We ran r2SCAN0 on Hf3 S2 Se3 Te1 (space group Cm) and found that its calculated minimum direct band gap is 1.600 eV. When Ag1 Sb1 Se2 (space group Pnma) is calculated with DD-r2SCANH, the calculated minimum direct band gap is 1.450 eV. We ran DFT (r2SCAN) on ordered Ga0.2Al0.8N (space group R3m) and found that its lowest zone-center optical phonon frequency (negative if imaginary) is 115.0 cm^-1, its mean κ_lat (T = 300 K) is 135.1 W/m-K, its κ_lat ⊥ c at 300 K is 171.6 W/m-K and its direction-averaged lattice contribution to the thermal conductivity at 300 K with every element isotopically pure is 140.2 W/m-K. We ran DFT (r2SCAN) on Ca2N2F (space group C2/c) (-1% biaxial strain in the (001) plane) and found that its lattice parameter a is 12.36 Å, its b is 4.028 Å, its unit cell dimension c is 6.157 Å, its crystal density is 2.901 g/cm^3, its mean nearest-neighbor separation is 1.899 Å and its shortest N–neighbor distance in the first coordination shell is 1.326 Å. We ran hybrid DFT (HSE06) on Ir1 Si2 (space group Pnnm) (remark: without LO-TO splitting) and found that its highest Γ-point phonon frequency is 482 cm^-1. When PdAu2Ga (space group Fmmm) is calculated with PET-OMat-S (machine-learned potential), the G_VRH is 22.54 GPa, the E_Hill is 63.81 GPa, the Voigt-Reuss-Hill Poisson ratio ν_VRH is 0.415, the polycrystalline longitudinal sound velocity is 3.317 km/s, the v_t (polycrystal) is 1.263 km/s and the θ_D from the mean sound velocity is 166.7 K. When ordered Mg0.5Zn0.5SiSb1.5P0.5 (space group P1) (-0.8% uniaxial deformation along [001]) is calculated with PBEsol+D3(BJ), the calculated minimum direct band gap is 0.606 eV. We ran GLLB-SC on ordered Hf0.5Zr0.5O2 (space group I-4m2) ((001) biaxial strain, ε_∥ = +1.5%, ε_⊥ = 0) and found that its calculated band gap is 7.09 eV. When Au2 In1 Sb1 (space group Pm) is calculated with DFT (r2SCAN), the density of states N(E) averaged over approximately E_F ± 0.2 eV is 0.388 states/eV per atom and the avg. Fermi velocity v_F is 9.620 10⁵ m/s. When Cd3 Se4 Sn1 (space group I-42m) is calculated with r2SCAN+D3(BJ) (remark: without LO-TO splitting), the highest Γ-point phonon frequency is 179 cm^-1. We ran DFT (PBEsol) on Zn1 Zr2 (space group C2/m) and found that its calculated band gap is 0.00 eV. We ran DFT-LDA on Cr2 Mn1 Ta1 (space group F-43m) and found that its cell volume per atom is 12.2 Å³/atom. When La2 O7 Ti2 (space group C2/m) is calculated with PET-OMAD-S (machine-learned potential) (remark: doubtful: it relaxed to a cell whose proportions differ from the given one's by over 8%), the bulk modulus B_0 is 94 GPa. When Ga3Al4P3As4 (space group R3m) is calculated with PET-OMAD-S (machine-learned potential), the cell volume per atom is 21.7 Å³/atom. When Cu1 Mn1 N1 Ni2 (space group P4/mmm) is calculated with hybrid DFT (HSE06) (remark: not the ground state), the cell volume per atom is 11.3 Å³/atom. When Al5 Ga1 N3 P3 (space group P3m1) is calculated with DFT (PBEsol), the cell volume per atom is 14.9 Å³/atom. We ran PBEsol+SOC on Ag2 Pt1 Sc1 (space group P4/mmm) (at a pressure of 10 GPa) and found that its density of states N(E) averaged over approximately E_F ± 0.2 eV is 0.658 states/eV per atom. When Cl1 Cs1 O6 Ti1 (space group P312) is calculated with DFT (r2SCAN), the lattice parameter a is 4.898 Å, the unit cell dimension c is 6.688 Å, the crystal density is 3.731 g/cm^3, the mean nearest-neighbor separation is 1.855 Å, the shortest Cl–neighbor distance in the first coordination shell is 1.674 Å and the longest Cl bond length in the first coordination shell is 1.674 Å. When Ca2 I1 N1 (space group P63/mmc) ((10-10) biaxial strain, ε = +1%) is calculated with r2SCAN+D3(BJ)-ATM, the static dielectric constant κ is 13.6. We ran PET-OMAD-S (machine-learned potential) on ordered CsSbS0.5Se1.5 (space group P1) and found that its cell volume per atom is 38.6 Å³/atom. When Cl4 La4 S3 Se1 (space group Pm) is calculated with DFT (r2SCAN), the electron effective mass m* is 0.84 m_0. When Li5 P1 Se1 (space group P4/mmm) (lattice parameters set to Li5PS values) is calculated with DFT (PBEsol), the lowest zone-center optical phonon frequency (negative if imaginary) is 140.1 cm^-1, the average electronic part of the relative permittivity is 6.132, the orientationally averaged refractive index in the long-wavelength limit is 2.476 and the birefringence n_∥ − n_⊥ relative to the optic axis is 0.011. We ran SevenNet-l3i5 (machine-learned potential) on Nb1 O4 Sc1 (space group C2/m) and found that its cell volume per atom is 14.2 Å³/atom. When Cs2O8IBr (space group I-4m2) (+1.5% biaxial strain in the (001) plane, other dimensions held) is calculated with DD-RSH-CAM, the calculated minimum direct band gap is 8.248 eV.